| Crystal | Symmetry | Theory | Result |
|---|---|---|---|
| La₂YIrO₇ | Ama2, no. 40 | r2SCAN meta-GGA | mean distance from Y to its 4 nearest neighbours 2.280 Å |
| YScGa₆Al₄N₁₂ | C2, no. 5 | r2SCAN meta-GGA | mean distance from Y to its 4 nearest neighbours 2.179 Å; mean distance from Sc to its 4 nearest neighbours 2.076 Å |
| LaYTe2O2 | Aea2 | r2SCAN meta-GGA | mean distance from Y to its 4 nearest neighbours 2.396 Å |
| GdYCuO₄ | Cmcm, no. 63 | DFT (PBEsol) | mean distance from Y to its 4 nearest neighbours 2.226 Å |
| Y3BiO4Se2 | Amm2 | HSE06 hybrid DFT | mean distance from Y to its 4 nearest neighbours 2.231 Å |